{"compound": "interstitial H near the interface of Al2O3 on GaN(0001)", "system": "0.6 Å into the amorphous Al2O3 from interface 1, the Ga face, (0001), of GaN against Al2O3, bonded to 1 O at charge +1, bonded to 1 Al at charge -1", "method": "TASK", "remark": "one site in one model; shallow levels aren't counted; its depth differs with its charge", "stable charge state q at EF = EV (GaN) [e]": 1, "q (EF at GaN CBM) [e]": -1}
{"compound": "an O vacancy near the interface of SiO2 on the polar faces of GaN", "system": "5.8 Å into the amorphous SiO2 from interface 1, the Ga face, (0001), of GaN against SiO2, at a site bonded to 2 Si", "method": "TASK", "remark": "one site in one model; shallow levels aren't counted", "stable charge state q at EF = EV (GaN) [e]": 2, "q (EF at GaN CBM) [e]": 0.00}